First-principles data

a free-standing (001) film of 6 cation layers cut from tetragonal (P42/nmc) Hf0.5Zr0.5O2, indexed on a 3.6 × 3.6 × 5.2 Å cell, Hf and Zr in alternate planes, with 2 HCl taken up on each face per 26 Å² cell
functional: r2SCAN+rVV10
remark: not checked against measurements; the bare film is only metastable; sensitive to the arrangement of H
change in ionisation energy from the bare film (from the bulk band edge, mean of both faces): 1.00 eV

a free-standing (010) film of 6 cation layers cut from non-polar orthorhombic (Pbcn) ZrO2, indexed on a 5.0 × 5.6 × 5.2 Å cell, with 1 H2O taken up on each face per 26 Å² cell
functional: r2SCAN+rVV10
remark: not checked against measurements; the Pbcn crystal isn't quite a minimum; the bare film is only metastable; it may have no barrier to the lower form; sensitive to the arrangement of H; only metastable
change in ionisation energy from the bare film (from the bulk band edge, mean of both faces): 2.38 eV

T-phase (P42/nmc) HfO2 (101) film with 5 layers of metal ions and vacuum on both sides, top and bottom surfaces each with 1 NH3 added per 45 Å², Miller indices of the 3.6 × 3.6 × 5.2 Å cell
functional: r2SCAN+rVV10
remark: not checked against measurements; the bare film is only metastable; it may have no barrier to the lower form; sensitive to the arrangement of H; only metastable
change in ionisation energy from the bare film (from the bulk band edge, mean of both faces): -1.39 eV

freestanding GeO2 thin film with (110) surfaces and 4 cation layers derived from the orthorhombic α-PbO2-type structure (Pbcn), top and bottom surfaces each with 2 HF added per 33 Å², Miller indices of the 4.3 × 5.3 × 4.8 Å cell
functional: one-shot HSE06 on r2SCAN+rVV10 orbitals and geometries
remark: not checked against measurements; sensitive to the arrangement of H
change in ionisation energy from the bare film (from the bulk band edge, mean of both faces): 0.29 eV

unsupported (010) nanosheet of 10 cation layers taken from the θ polymorph of Al2O3 (C2/m), top and bottom surfaces each with 3 HF added per 64 Å², Miller indices of the 11.8 × 2.9 × 5.6 Å cell
functional: one-shot HSE06 on r2SCAN+rVV10 orbitals and geometries
remark: not checked against measurements; sensitive to the arrangement of H
change in ionisation energy from the bare film (from the bulk band edge, mean of both faces): -0.22 eV